First-principles data

When the 119Sn Mössbauer spectrum of vacancy-ordered double perovskite Rb2SnBr6 (Fm-3m) is calculated with r2SCAN+rVV10, the Sn Mössbauer shift δ (w.r.t. CaSnO3 or SnO2) is 1.02 mm/s and the quadrupole splitting (QS) at the Sn site is 0.00 mm/s. We ran r²SCAN on FeCo4Ga (C2/m) and found that its Fe-3d N(E_F) per eV per Fe atom is 0.23, its Co-3d N(E_F) per eV per Co atom is 0.81, its Ga-4s N(E_F) per eV per Ga atom is 0.049 and its Ga-4p N(E_F) per eV per Ga atom is 0.22. We ran HSE06 on Sn2H3CPO3Cl2 (P-1) and found that its calculated band gap E_g is 4.28 eV. When the V-Mo-Cr compound V8Mo4Cr (C2/m, no. 12) is calculated with r²SCAN, the CIE 1976 lightness is 82, the CIELAB a* is -1, the b* coordinate in CIELAB colour space is 3 and the C* is 3.